DFT results

Cu2Ti in #191 | PBEsol | Debye temperature ΘD from the average sound velocity 415.8 K
Ga2IrRuLu in #119 | PBEsol | (ρλ)_ab 24.06 10⁻¹⁶ Ω m² | c-axis resistivity scaling figure of merit (ρ0λ) 49.46 10⁻¹⁶ Ω m² | Hill-averaged Poisson ratio 0.430 | polycrystalline P-wave velocity 3.839 km s⁻¹ | transverse acoustic velocity vT in polycrystalline form 1.346 km s⁻¹ | Debye temperature ΘD from the average sound velocity 176.6 K
GaTi3C in #221 | SG4 | E_f -0.70 eV/atom
AlNaSiSe4 in #82 | PBEsol | volume per atom 25.5 A^3/atom